Calculated properties

PET-OMat-S (machine-learned potential) gives tantalum molybdenum manganese germanide (TaMoMnGe) [No. 216] a Poisson's ratio (Hill) of 0.343, a longitudinal sound velocity vl (polycrystalline) of 4.841 km/s, a polycrystalline transverse sound velocity of 2.367 km/s and a Debye temperature from elastic wave velocities of 321.1 K.